{"formula": "Mn3ZnC2", "sg": "P63/mmc", "xc": "r2SCAN", "formation energy per atom [eV/atom]": 0.0}
{"formula": "In₂Ge₃Br₈", "sg": "C2/m", "xc": "r2SCAN+rVV10", "formation energy per atom [eV/atom]": -0.6}
{"formula": "Ga₂PtBr₈", "sg": "C2/m", "xc": "r2SCAN+rVV10", "formation energy per atom [eV/atom]": -0.7}
{"formula": "PbCmV2O8", "sg": "I-4m2", "xc": "r2SCAN", "formation energy per atom [eV/atom]": -2.5}
{"formula": "SrZrV2O8", "sg": "P-3m1", "xc": "r2SCAN", "formation energy per atom [eV/atom]": -3.0}
{"formula": "Cu₅PdNi₂", "sg": "C2/m", "xc": "r2SCAN", "formation energy per atom [eV/atom]": 0.0}
{"formula": "PuCa₂NaO₆", "sg": "P2₁/c", "xc": "r2SCAN", "formation energy per atom [eV/atom]": -2.8}
{"formula": "Sn₃InCu₄La₂", "sg": "P-4m2", "xc": "r2SCAN", "formation energy per atom [eV/atom]": -0.5}